Calculated properties

At the r²SCAN level, Ca3Ni8In in R3m shows a near-Fermi-level density of states (DOS, window half-width ≈ 0.4 eV) of 0.793 states/eV per atom.
At the r²SCAN level, yttrium incorporated on the hafnium sublattice ($\mathrm{Y_{Hf}}$) (site 1 of 2) in CaHf$_3$Pd$_{12}$ in No. 123 (1 in 6) shows a near-Fermi-level density of states (DOS, window half-width ≈ 0.4 eV) of 0.334 states/eV per atom.